Computed values

WRh3 in P63/mmc, Ti substituting for W, 1 in 6 / DFT-PBEsol / density of states within about 0.4 eV of the Fermi level 0.660 states/eV per atom
SnHfS$_{3}$Te in P3m1, P-on-S substitution (P$_{\mathrm{S}}$) (site 1 of 3), 1 in every 12 substituted / SCAN+rVV10 / density of states within about 0.4 eV of the Fermi level 0.257 states/eV per atom
Cu$_{2}$C$_{3}$S$_{3}$ in P$\bar{1}$ / MS-PBEl (remark: doubtful: the average over energy may be far from the value at the Fermi level itself, and can even change the other way) / density of states within about 0.4 eV of the Fermi level 0.189 states/eV per atom
intermetallic CaLa$_{2}$Ir in R3m / DFT-r2SCAN / density of states within about 0.4 eV of the Fermi level 0.961 states/eV per atom
ordered Hf$_{0.5}$Zr$_{0.5}$Sb$_{0.5}$As$_{0.5}$ in P$\bar{3}$m1, neutral vacancy on the As sublattice (V$_{\mathrm{As}}$) (next to 6 Hf), 32-atom supercell / SOGGA11 / density of states within about 0.4 eV of the Fermi level 0.487 states/eV per atom
Ni$_{5}$Ru$_{2}$Ge$_{2}$Si$_{2}$ in P3m1 / DFT-PBEsol / density of states within about 0.4 eV of the Fermi level 0.595 states/eV per atom
SrAuP (strontium gold phosphide) in I$\bar{4}$m2 / DFT-HSE06 / density of states within about 0.4 eV of the Fermi level 0.114 states/eV per atom
Hf4PtPd in P4/mmm, Zn substituting for Pt, 1 in 4 / mTASK / density of states within about 0.4 eV of the Fermi level 0.535 states/eV per atom